1. otherwise hydrogen-saturated 2×1 silicon (001) surface, band of the symmetric Si-H stretch of SiH3 bonded to Si (one mode per cell) at the reacting site after the step Si2H6(g) → SiH3* + SiH3* (at the two atoms of one dimer (bare Si and bare Ge)), lateral cell size 2.4 nm²: r²SCAN+rVV10 (remark: the product may have lower forms) harmonic wavenumber 2191 cm-1, anharmonic wavenumber (Morse estimate) 2114 cm-1, harmonic wavenumber with D in place of H 1559 cm-1
2. 2H-MoS2 [P63/mmc], N on S's site next to Nb on Mo's site, 2H polytype, at the measured lattice, charge 0, Cs symmetry, local vibrational mode: the highest of 4: PBEsol harmonic wavenumber 598 cm-1
3. (101) surface of α-cristobalite SiO2 with 4.9 Q³ silanols/nm², band of the symmetric N-C stretch of CH3 bonded to N (mixed with the rock of CH3 bonded to N; 2 modes per cell) at the reacting site before the step O-Hf(C5H5)(NMe2)2* → O-HfH(C5H5)(NMe2)* + MeN=CH2 (earlier: HfCp(NMe2)3 binds at O-H and loses NMe2 as HNMe2), lateral cell size 1.6 nm²: PBEsol (remark: such values missed their lab check in r2SCAN+rVV10) harmonic wavenumber (intensity-weighted mean) 938 cm-1
4. hexagonal gallium mononitride, interstitial H atom complexed with substitutional Si on the Ga site, charge 0, Cs symmetry, local vibrational mode: the 3rd highest of 11: RPBE at r²SCAN's lattice harmonic wavenumber 1313 cm-1
5. (0001) face of beta-Si3N4 carrying 6.0 NH2 sites and 6.0 NH sites per nm², band of the antisymmetric N-H stretch of hydrogen-bonded NH2 bonded to Si (one mode per cell) at the reacting site before the step N-MoCl4* + NH3 → N-MoCl3(NH2)* + HCl (earlier: MoCl5 binds at N-H and loses Cl as HCl; one surface proton had also moved), lateral cell size 1.5 nm²: r²SCAN+rVV10 (remark: such values missed their lab check in r2SCAN+rVV10) harmonic wavenumber 3558 cm-1, harmonic wavenumber with D in place of H 2620 cm-1
6. β-gallia [No. 12], interstitial C atom, charge 0, at a 3-fold site of O, C1 symmetry, local vibrational mode: the highest of 2, mainly a stretch of O-C: r2SCAN (remark: its lab check passed, but had no case like this) harmonic wavenumber 1543 cm-1, harmonic wavenumber (¹³C in place of ¹²C at the defect's C) 1509 cm-1, harmonic wavenumber (¹⁸O in place of ¹⁶O at an O 1.25 Å from the defect's C) 1505 cm-1
7. 4H-carborundum [No. 186], interstitial N atom, 4H polytype, charge +1, C1 but nearly Cs symmetry, local vibrational mode: the 2nd highest of 3, mostly of atoms other than the defect's N: RPBE at r²SCAN's lattice (remark: may lie within the host's longitudinal optical band) harmonic wavenumber 982 cm-1
8. Ge(100)-(2×1) with the dangling bond of each dimer atom saturated by H, band of the Hf-N stretch of N bonded to two C and Hf (mixed with the rock of CH3 bonded to C; the higher in wavenumber of 2 such; one mode per cell) at the reacting site after the step Ge-H* + Hf(NEtMe)4 → Ge-Hf(NEtMe)3* + HNEtMe, lateral cell size 1.3 nm²: PBEsol (remark: the product may have lower forms) harmonic wavenumber 565 cm-1
9. hydroxylated m-HfO2(-111) surface (OH coverage: 2.3 nm⁻² terminal, 2.3 nm⁻² bridging), band of the Hf-O stretch of OH bonded to Hf (mixed with the torsion of OH bonded to Hf; 2 modes per cell) at the reacting site before the step O-H* + HfI4 → O-HfI3* + HI, lateral cell size 1.3 nm²: rev-vdW-DF2 (remark: such values missed their lab check in r2SCAN+rVV10; less sure, as it couples to atoms that were held) harmonic wavenumber (intensity-weighted mean) 507 cm-1
10. cubic diamond (carbon), interstitial H atom complexed with substitutional Be, charge -1, Cs symmetry, local vibrational mode: the 3rd highest of 3: PBEsol at r²SCAN's lattice harmonic wavenumber 1378 cm-1
11. ZB indium monophosphide, interstitial H atom complexed with a vacancy on the In sublattice, charge -2, C3v symmetry, local vibrational mode: the highest of 3, mainly a stretch of P-H: RPBE at r²SCAN's lattice harmonic wavenumber (64-site cell, one k-point) 2320 cm-1
12. cubic magnesium monoxide (MgO) [No. 225], substitutional Ti on the Mg site complexed with substitutional B on the Mg site, charge +2, C1 but nearly Cs symmetry, local vibrational mode: the highest of 4: r2SCAN (remark: its lab check passed, but had no case like this) harmonic wavenumber 1156 cm-1, harmonic wavenumber (¹⁰B in place of ¹¹B at the defect's B) 1198 cm-1
13. gaseous [(CuCl)2]⁺, doublet, cation of: copper monochloride dimer: ωB97X-D3(BJ) harmonic wavenumber (mode 1 of 6 in ascending order) 71 cm-1, harmonic wavenumber (mode 2 of 6 in ascending order) 153 cm-1, harmonic wavenumber (mode 3 of 6 in ascending order) 208 cm-1, harmonic wavenumber (mode 4 of 6 in ascending order) 265 cm-1, harmonic wavenumber (mode 5 of 6 in ascending order) 356 cm-1, harmonic wavenumber (mode 6 of 6 in ascending order) 361 cm-1
14. α-Al2O3 [R-3c], C on O's site next to interstitial H, charge -1, C1 symmetry, local vibrational mode: the 2nd highest of 4, a bend or wag of H across its bond to C: RPBE at r²SCAN's lattice harmonic wavenumber 1161 cm-1
15. clean AlN(10-10), band of the N-H stretch of NH bonded to Al and N (one mode per cell) at the reacting site after the step N2H4(g) → N2H3* + H* (at two bonded surface atoms (bare Al and bare N)), 1.2 nm² cell: r²SCAN+rVV10 (remark: the product may have lower forms) harmonic wavenumber 3493 cm-1, anharmonic wavenumber (Morse estimate) 3328 cm-1, harmonic wavenumber with D in place of H 2554 cm-1
16. sinoite (disilicon dinitride oxide), interstitial H atom, charge -1, C1 symmetry, local vibrational mode: the highest of 2, mainly a stretch of Si-H: PBEsol at r²SCAN's lattice harmonic wavenumber 1923 cm-1
17. gaseous WOCl, name: chlorooxotungsten: ωB97X-D3(BJ) harmonic wavenumber (mode 1 of 3 in ascending order) 126 cm-1, harmonic wavenumber (mode 2 of 3 in ascending order) 389 cm-1, harmonic wavenumber (mode 3 of 3 in ascending order) 1055 cm-1
18. HfZrO4 [Pc], vacancy of O next to interstitial H, polar orthorhombic phase, Hf and Zr in alternate (001) planes, charge -2, at a 3-fold site of O, C1 symmetry, local vibrational mode: the highest of 2: RPBE at r²SCAN's lattice harmonic wavenumber 1583 cm-1
19. bixbyite scandium(III) oxide, vacancy on the Sc sublattice complexed with substitutional N on the O site, charge +2, C1 symmetry, local vibrational mode: the 3rd highest of 3: PBEsol at r²SCAN's lattice (remark: its lab check passed, but had no case like this) harmonic wavenumber 795 cm-1
20. gaseous Rh(NH2), name: amidorhodium: ωB97X-D3(BJ) harmonic wavenumber (mode 1 of 6 in ascending order) 177 cm-1, harmonic wavenumber (mode 2 of 6 in ascending order) 607 cm-1, harmonic wavenumber (mode 3 of 6 in ascending order) 648 cm-1, harmonic wavenumber (mode 4 of 6 in ascending order) 1556 cm-1, harmonic wavenumber (mode 5 of 6 in ascending order) 3568 cm-1, harmonic wavenumber (mode 6 of 6 in ascending order) 3669 cm-1
21. gaseous IrCl(CO)⁺, doublet, cation of: carbonylchloroiridium: ωB97X-D3(BJ) harmonic wavenumber (mode 1 of 6 in ascending order) 111 cm-1, harmonic wavenumber (mode 2 of 6 in ascending order) 427 cm-1, harmonic wavenumber (mode 3 of 6 in ascending order) 458 cm-1, harmonic wavenumber (mode 4 of 6 in ascending order) 484 cm-1, harmonic wavenumber (mode 5 of 6 in ascending order) 530 cm-1, harmonic wavenumber (mode 6 of 6 in ascending order) 2277 cm-1
22. hydroxylated bixbyite In2O3(111), with 3.4 bridging OH per nm², band of the O-H stretch of OH bonded to two In (one mode per cell) at the reacting site before the step O-H* + SiMe3(NMe2) → O-SiMe3* + HNMe2, 1.8 nm² cell: rev-vdW-DF2 (remark: such values missed their lab check in r2SCAN+rVV10) harmonic wavenumber 3669 cm-1
23. clean Ru(0001) surface, band of the C-H stretch of CH bonded to two C and Ru (the higher in wavenumber of 2 such; 3 modes per cell) at the reacting site after the step aniline → NHPh* + H* (aniline dissociates at a bond to H), lateral cell size 1.0 nm²: r²SCAN+rVV10 (remark: such values missed their lab check in r2SCAN+rVV10; the product may have lower forms) harmonic wavenumber (intensity-weighted mean) 3133 cm-1, anharmonic wavenumber (Morse estimate) 3002 cm-1, harmonic wavenumber with D in place of H 2312 cm-1